DFT results

compound & space group & system & theory & mean outward shift of the defect site's first shell of neighbours [Å] & largest shift of a host atom [Å] \\
\hline
C15 W2Hf & Fd-3m & Hf_W (q = 0), 24-atom cell & DFT (PBEsol) & 0.038 & 0.044 \\
ordered In0.75Al0.25N & P3m1 & V_In (q = 0) (site 3 of 3), 32-atom cell & r2SCAN meta-GGA & 0.172 & 0.302 \\
Ni2KSe2 & I4/mmm & Ni_Se (q = 0), 25-atom cell & DFT (PBEsol) & -0.338 & 0.580 \\
MoNbZr2N4 & Pmm2 & V_Nb (q = 0), 32-atom cell & DFT-LDA & 0.115 & 0.159 \\
Cd5ZnO6 & P-3m1 & neutral O vacancy (site 3 of 3), 36-atom cell & r2SCAN meta-GGA & 0.017 & 0.147 \\
AlNbTiC & P-3m1 & Nb_Ti (q = 0), 32-atom cell & DFT-LDA & 0.015 & 0.027 \\
Mo2CuNiAl8 & P4/mmm & neutral Ni-on-Mo antisite (next to 8 Al and 2 Cu), 24-atom cell & DFT (PBEsol) & -0.027 & 0.062 \\
ordered Ge0.5Si2.5N4 & Pm & V_Si (q = 0) (site 2 of 5), 28-atom cell & r2SCAN meta-GGA & 0.097 & 0.252 \\
Al4NiCoRu2 & R-3m & V_Ni (q = 0), 32-atom cell & DFT (PBEsol) & -0.039 & 0.041 \\
ordered WSe1.75Te0.25 & P3m1 & V_W (q = 0) (site 3 of 4), 36-atom cell & r²SCAN+rVV10 & 0.027 & 0.058 \\
Ga2NP & P3m1 & V_N (q = 0) (site 1 of 3), 36-atom cell & DFT (PBEsol) & 0.035 & 0.303 \\
trigonal Te & - & V_Te (q = 0), 27-atom cell & PBE+D3(BJ) & -0.219 & 0.229 \\
BiSbSe3 & R3m & Sb_Se (q = 0) (next to 3 Sb), under -0.5% of biaxial strain in the (0001) plane, 35-atom cell & PBE+D3(BJ) & -0.062 & 0.114 \\
ordered CdS0.5Se0.5 & R-3m & V_Se (q = 0), 28-atom cell & DFT (PBEsol) & 0.153 & 0.156 \\
Ge5Si9 & P1 & V_Ge (q = 0) (site 1 of 5), 28-atom cell & DFT (PBE) & -0.385 & 1.052 \\
ZnCd3Se2Te2 & P3m1 & Cd_Se (q = 0) (next to 3 Cd and 1 Zn), 32-atom cell & r2SCAN meta-GGA & 0.154 & 0.406 \\
PbBaS2O8 & Pmc21 & V_S (q = 0) (site 2 of 2), 24-atom cell & DFT (PBE) & -0.379 & 1.831 \\
ordered Mg0.5Zn0.5O & R3m & V_Zn (q = 0) (site 1 of 2), 32-atom cell & DFT (PBE) & 0.186 & 0.226 \\
NbP & I41md & P_Nb (q = 0), 36-atom cell & DFT (PBE) & 0.011 & 0.060 \\
HfTaSe3Te & Pm & neutral Se vacancy (site 5 of 6), 24-atom cell & r²SCAN+D3(BJ) & 0.369 & 0.481 \\
MoVN2 & P-6m2 & v_V (q = 0), 32-atom cell & DFT (PBEsol) & 0.042 & 0.134 \\
ReSTe & I-4m2 & neutral Re on the S site, 24-atom simulation cell & r2SCAN meta-GGA & -0.057 & 0.100 \\
Ga2AlN3 & Imm2 & V_Al (q = 0), 30-atom cell & r2SCAN meta-GGA & 0.218 & 0.248 \\
HfTi2N3 & P2/m & neutral N vacancy (site 2 of 4), 24-atom cell & DFT (PBE) & 0.024 & 0.058 \\
ordered Ta0.75Nb0.25C & Cmmm & Nb_Ta (q = 0) (site 1 of 2), 32-atom cell & r2SCAN meta-GGA & 0.017 & 0.017 \\
CdCu2O4 & I41/amd & V_Cu (q = 0), 28-atom cell & DFT-LDA & 0.340 & 0.628 \\
θ-Al2O3 & C2/m & V_O (q = 0) (site 2 of 3), 30-atom cell & DFT (PBE) & -0.070 & 0.149 \\
ordered WS1.5Se0.5 & Pmm2 & S_Se (q = 0), 24-atom cell & PBE+D3(BJ) & -0.022 & 0.023 \\
MgTe & Fm-3m & neutral Mg vacancy, 54-atom cell & DFT (PBE) & 0.079 & 0.079 \\
AlGaIn2Sb4 & R3m & V_Ga (q = 0), 32-atom cell & DFT (PBEsol) & -0.332 & 0.806 \\
Pd3Al2 & I4/mmm & V_Al (q = 0), 25-atom cell & r2SCAN meta-GGA & -0.032 & 0.069 \\
Ni2CoRuGe4 & Pm & V_Co (q = 0) (site 1 of 2), 32-atom cell & DFT (PBEsol) & -0.025 & 0.223 \\